First-principles data

Within r2SCAN, PdY2 (I4/mmm) is found to have a width of the energy range where the principal components of Re ε differ in sign of 0.00 eV and an average interband ε₂ between 800 and 2500 nm of 23. Within r2SCAN+U, AmFe4Gd3O12 (Pm) is found to have a volume of 11.6 Å^3/atom.